Calculated properties

Crystal & Case & Functional & Distance from central Pt to ligand Br [Å] & Distance from central Pt to ligand C [Å] & Bromine–platinum–bromine angle [degrees] & Br–Pt–C angle [degrees] & Carbon–platinum–carbon angle [degrees] \\
\hline
gaseous PtBr2(CO)2⁻ & doublet, anion of: dibromodicarbonylplatinum & ωB97X-D3(BJ) & 2.578 & 1.928 & 145 & 93 & 157 \\